Simulation summary

Compound & Space group & Method & Result \\
\hline
KCdPuCl6 & P-31c, trigonal & r²SCAN+U & field gradient Vzz (K) -0.22 ×10²¹ V/m²; field gradient's asymmetry (K) 0.43; quadrupole coupling size (K) 0.324 MHz; highest NQR line (K) 0.167 MHz; field gradient Vzz (Cd) -0.30 ×10²¹ V/m²; field gradient's asymmetry (Cd) 0.60 \\
LaPdAu11 & C2/m, monoclinic & DFT-r2SCAN & interband ε2 (3 eV) 9.7; interband ε2 (5 eV) 5.3 \\